DFT results

Compound; Symmetry; System; expt.; Functional; Remark; Result
D019 LaAl3; -; -; -; r2SCAN; -; "highest phonon frequency 330 cm-1; mean phonon frequency 202 cm-1; Debye temperature of the mean phonon frequency 387 K; widest phonon gap 16 cm-1; zero point energy 37.5 meV/atom; isochoric specific heat at 298 K 0.416 J/(g K)"
Ba6As3O; Cmc21; -; -; r2SCAN+rVV10; -; "mean phonon frequency 105 cm-1; Debye temperature of the mean phonon frequency 202 K; widest phonon gap 106 cm-1; zero point energy 19.6 meV/atom; isochoric specific heat at 298 K 0.228 J/(g K)"
monoclinic Er2OS2; P2_1/c, No. 14; -; -; r2SCAN; -; "mean phonon frequency (Er) 121 cm-1; mean phonon frequency (O) 431 cm-1; mean phonon frequency (S) 240 cm-1"
cubic Cs2CdFe(CN)6; Fm-3m, No. 225; p-type transport; -; r2SCAN + spin-orbit coupling; The holes are so heavy that they may hop rather than move in bands, which the calculation assumes; "highest power factor over relaxation time (300 K) 11 ×10¹⁰ W/(m K² s); highest power factor over relaxation time (600 K) 11 ×10¹⁰ W/(m K² s); highest power factor over relaxation time (900 K) 9.0 ×10¹⁰ W/(m K² s)"
trigonal Ba6PtRu2O12Cl2; P-3m1, No. 164; at 300 K; -; r2SCAN; -; "frequency below which heat is carried in 100 nm grains (50%) 50 cm-1; frequency below which heat is carried in 100 nm grains (90%) 377 cm-1"
orthorhombic ordered Hg0.25Zn0.75S; Pmn2_1, No. 31; -; -; r2SCAN + spin-orbit coupling; -; undoped Seebeck coefficient with scattering by density of states (900 K) -973 μV/K
trigonal BaGaSnH; P3m1, No. 156; -; -; r2SCAN; -; volume 24 Å³/atom
orthorhombic AlPS4; I222, No. 23; at 600 K; -; r2SCAN+rVV10; -; lattice thermal conductivity (a) 8.1 W/(m K)
triclinic CaLaFeWO6; P1, No. 1; -; -; r2SCAN+U; without LO-TO splitting; highest zone-center phonon frequency 764 cm-1
orthorhombic Na2SeO4; Fddd, No. 70; -; formation enthalpy -1069 kJ/mol (298 K); r2SCAN; -; formation energy -1.5 eV/atom
trigonal BaCaGa4O8; P-31m, No. 162; -; -; r2SCAN; -; "strongest infrared line 537 cm-1; strongest infrared line's intensity 2373 km/mol; total infrared intensity 7805 km/mol; highest polar longitudinal frequency 884 cm-1"
low-temperature monoclinic BiPO4; -; -; -; r2SCAN; -; isochoric specific heat at 298 K 0.338 J/(g K)
SrBr2; Pnma; at 300 K; -; r2SCAN+rVV10; -; "lattice thermal conductivity 1.6 W/(m K); isotopically pure lattice thermal conductivity 1.6 W/(m K); lattice thermal conductivity in 100 nm grains 1.2 W/(m K); lattice thermal diffusivity 1.3 mm²/s; isochoric heat capacity 1.19 MJ/(m³ K); heat capacity weighted anharmonic linewidth percent of frequency 2.7"
Cu2TiS3; C2/m; -; -; r2SCAN; without LO-TO splitting; highest zone-center phonon frequency 388 cm-1
tetragonal Sr2AgCuO4; P4/mmm, No. 123; -; -; r2SCAN + spin-orbit coupling; The undoped crystal's own electrons and holes change the coefficient by 10 μV/K or more up to 10²¹ per cm³ at 300 K, up to 10²¹ at 600 K and up to 10²¹ at 900 K, and the second set's often at heavier doping and lower temperature too. Those values hang on the overlap, and on giving electrons and holes the same relaxation time. r2SCAN can close a real gap. HSE06 gives these bands no gap; "undoped conductivity over relaxation time (300 K) 200 ×10¹⁸ per Ω m s; undoped conductivity over relaxation time (600 K) 200 ×10¹⁸ per Ω m s; undoped conductivity over relaxation time (900 K) 200 ×10¹⁸ per Ω m s"
rhombohedral TlSbTe2; R-3m, No. 166; -; -; r2SCAN+rVV10; -; "rms displacement at 298 K (Tl, c) 0.145 Å; rms displacement at 298 K (Tl, perpendicular to c) 0.150 Å; rms displacement at 298 K (Sb, c) 0.137 Å; rms displacement at 298 K (Sb, perpendicular to c) 0.125 Å; rms displacement at 298 K (Te, c) 0.113 Å; rms displacement at 298 K (Te, perpendicular to c) 0.102 Å"
orthorhombic Ca3MgTe4; Cmmm, No. 65; -; -; r2SCAN and r2SCAN+rVV10; -; highest polar longitudinal frequency 241 cm-1
orthorhombic CaSn2O3; Pnma, No. 62; CB electrons; -; r2SCAN + spin-orbit coupling; -; "Seebeck coefficient at 900 K (doping 1e+18 per cm³) -568 μV/K; Seebeck coefficient at 900 K (doping 1e+19 per cm³) -370 μV/K; Seebeck coefficient at 900 K (doping 1e+20 per cm³) -182 μV/K; Seebeck coefficient at 900 K (doping 1e+21 per cm³) -59 μV/K"
orthorhombic LuBiO3; Pnma, No. 62; CB electrons; -; r2SCAN + spin-orbit coupling; -; "Seebeck coefficient at 300 K (doping 1e+18 per cm³) -618 μV/K; Seebeck coefficient at 300 K (doping 1e+19 per cm³) -423 μV/K; Seebeck coefficient at 300 K (doping 1e+20 per cm³) -247 μV/K; Seebeck coefficient at 300 K (doping 1e+21 per cm³) -101 μV/K"
orthorhombic ZrPtGe; Pnma, No. 62; -; -; HSE06 + spin-orbit coupling; -; "undoped Seebeck coefficient (c, 300 K) -59 μV/K; undoped Seebeck coefficient (c, 600 K) -51 μV/K; undoped Seebeck coefficient (c, 900 K) -46 μV/K"
tetragonal ZnInAlSe4; I-4, No. 82; -; -; r2SCAN+rVV10 and r2SCAN; -; "elastic constant (C11) 62.8 GPa; elastic constant (C12) 38.7 GPa; elastic constant (C13) 31.6 GPa; elastic constant (C33) 61.9 GPa; elastic constant (C44) 30.3 GPa; elastic constant (C66) 38.6 GPa"
orthorhombic ZnSnSbAs; I2_12_12_1, No. 24; at 600 K; -; r2SCAN+rVV10; -; "median free path (heat carriers) 83 nm; median speed (heat carriers) 2.1 km/s; median lifetime (heat carriers) 37 ps"
tetragonal NiCoTeO6; P4_2nm, No. 102; -; -; PBEsol+U; -; "elastic constant (C11) 254 GPa; elastic constant (C12) 181 GPa; elastic constant (C13) 139 GPa; elastic constant (C33) 417 GPa; elastic constant (C44) 103 GPa; elastic constant (C66) 188 GPa"
cubic Rb3P6N11; P4_132, No. 213; -; -; r2SCAN; without LO-TO splitting; highest zone-center phonon frequency 1264 cm-1
ZnSiO3; Ibam; electrons; -; HSE06 + spin-orbit coupling; -; "Seebeck coefficient at 900 K (doping 1e+18 per cm³) -533 μV/K; Seebeck coefficient at 900 K (doping 1e+19 per cm³) -336 μV/K; Seebeck coefficient at 900 K (doping 1e+20 per cm³) -154 μV/K"
TiOBr; Pmmn; -; -; r2SCAN+U+rVV10; -; "mean on site force constant (Ti) 229 N/m; mean on site force constant (O) 191 N/m; mean on site force constant (Br) 88 N/m"
hexagonal SnTa3S6; P6_3/mcm, No. 193; -; -; r2SCAN; -; "resistivity at 300 K (a) 49 μΩ cm; resistivity at 300 K (c) 1000 μΩ cm"
spinel MgSc2Te4; -; -; -; r2SCAN+rVV10; -; "rms displacement along one axis at 0 K (Mg) 0.061 Å; rms displacement along one axis at 0 K (Sc) 0.052 Å; rms displacement along one axis at 0 K (Te) 0.041 Å"
Mg14ZnFeO16; Pmmm; -; -; r2SCAN+U and HSE06; -; "electronic permittivity 3.17; ionic permittivity 7.51; refractive index 1.78; birefringence 0.014; reflectance below the gap 0.079; electronic polarisability 30.1 Å³ per formula unit"
KTaB2O6; Pmn21; -; -; r2SCAN; "has imaginary modes; without LO-TO splitting"; highest zone-center phonon frequency 1519 cm-1
BaSe3; P-421m; -; -; HSE06 + spin-orbit coupling; -; undoped Seebeck coefficient with scattering by density of states (900 K) -976 μV/K
trigonal W3Se2S4; P3m1, No. 156; -; -; r2SCAN+rVV10; without LO-TO splitting; highest zone-center phonon frequency 435 cm-1